At the r2SCAN ΔSCF on r2SCAN+rVV10 geometries level, an N atom (bonded to H and 2 C, and to Ti of the surface) of intact adsorbed HNEtMe on clean TiN(100) (θ = 0.86 nm⁻²) (remark: its lab check passed, but had no case like this; the hole is probably overscreened in this small cell) shows a binding energy of the N 1s photoemission line (zero at the Fermi level, calibrated using one measured line) of 401.01 eV, a N 1s binding energy shift relative to the substrate peak of 3.79 eV and a core-hole screening contribution to the N 1s BE shift relative to the substrate signal of 1.86 eV.
At the HSE06 ΔSCF on r2SCAN+rVV10 geometries level, an N atom (in C8H20N3W; bonded to 2 H and W) of the adsorbed product of the step N-W(NtBu)2(NMe2)* + NH3 → N-W(NtBu)2(NH2)* + HNMe2 (earlier: W(NtBu)2(NMe2)2 binds at N-H and loses NMe2 as HNMe2) on (0001) face of beta-Si3N4 bearing 6.0 NH2 and 6.0 NH species per square nanometre (θ = 0.67 nm⁻²) (remark: its lab check passed, but had no case like this; the product may have lower forms) shows an E_B(N 1s) (adsorbate-free surface E_vac = 0, calibrated to one experimental line) of 402.60 eV and a N 1s binding energy shift relative to the substrate peak of 2.17 eV.
At the PBEsol ΔSCF on r2SCAN+rVV10 geometries level, an N atom (in C2H8AlN2; bonded to 2 H and N; accepting an H bond from N) of the adsorbed product of the step N-AlEt2* + N2H4 → N-AlEt(NHNH2)* + C2H6 (earlier: AlEt3 monomer binds at N-H and loses Et as C2H6) on AlN(10-10) fully covered with Al-NH2 and N-H groups (one NH2 per top Al, one H per top N) (θ = 1.08 nm⁻²) (remark: its lab check passed, but had no case like this; the product may have lower forms) shows an E_B(N 1s) (adsorbate-free surface E_vac = 0, calibrated to one experimental line) of 404.04 eV and a N 1s binding energy shift relative to the substrate peak of 3.10 eV.
According to PBEsol ΔSCF on r2SCAN+rVV10 geometries, an N atom (bonded to N, and to O and Hf of the surface) of intact adsorbed N2O on clean monoclinic HfO2(001) slab (θ = 0.95 nm⁻²) (remark: its lab check passed, but had no case like this; the surface is metastable, as it has a lower form; less sure, as electrons probably drifted into a level that the hole pulls down) has an E_B(N 1s) (adsorbate-free surface E_vac = 0, calibrated to one experimental line) of 406.97 eV.